{"formula": "amorphous InGaZnO4 of low density (5.24 g/cm³)", "case": "In atom (bonded to 5 O at 2.07 to 2.24 Å), defect-free, quenched sample 6", "xc": "LAK on r2SCAN geometries", "remark": "such values missed their lab check, which had only other elements; a learned potential made the glass", "¹¹⁵In quadrupolar coupling constant C_Q [MHz]": 74}